DFT results

Hf2TiPd4P4 (Pm), -0.75% uniaxial strain along [001] by r2SCAN -> d$_{max}$ from Ti to its first coordination shell 3.037 angstrom, average lateral strain 0.255 %